| Crystal | Space group | Functional | Mass density [g cm⁻³] | E_compound − E_competing phases [meV per atom] | Total density of states (TDOS) at E_F [per eV per atom] |
|---|---|---|---|---|---|
| VCr2C2 | Cmcm | r²SCAN | 6.18 | 78 | 0.60 |